Computed values

InGaZnO4 (amorphous, quench rate = 3 K/ps), Ga atom (bonded to 4 O; 2.86 Å from the defect) at interstitial H (charge -1; as a hydroxyl; nearest metals Ga at 2.3 Å, Ga at 2.5 Å, In at 2.7 Å, In at 2.9 Å and Ga at 2.9 Å) / r2SCAN (remark: not checked against measurements; a learned potential made the glass; it may ionize in a larger cell; metals trap two of the electrons, and in HSE06 such forms are almost never as stable as charge +1; includes a lasting rearrangement of the glass; without the cell's charged background, about 0.2 eV higher per unit of positive charge; with the core hole its sign may differ) / initial-state Ga 1s binding-energy shift (relative to its element's mean in the defect-free film) 0.57 eV / initial-state Ga 1s binding-energy shift (relative to the same atom without the defect) 0.00 eV